First-principles data

* the reaction IrO(CH2CHCHCH2)* → Ir(CH2CHCHCH2)* + O* on Ir(100): RPBE//rev-vdW-DF2 activation energy from the adsorbed reactant 0.74 eV